Calculated properties

Al2O3 on (001)-oriented Si, added P atom (bonded to 2 Si at 2.23 to 2.24 Å and 1 Al at 2.64 Å; 0.5 Å into the Si from the interface) at a Si dangling bond (backed by two Si and one O) with P in place of the Si (charge -2; 0.5 Å into the Si from the interface) in a stack by DFT-HSE06 (remark: one small model of the interface; includes a wider rearrangement of the stack; the defect has rebonded away from its first site) → IAO partial charge on P in the ground state -0.40 e